{"formula": "orthorhombic antimony trisulfide", "case": "Ge_S, Wyckoff position 4c, coordinated by 3 Sb at an average distance of 2.75 Å", "xc": "DD-RSH-CAM", "r_min(Ge–Sb), charge state q = -2 [Å]": 2.70, "displacement of Ge from the lattice site in charge state -2 [Å]": 0.26}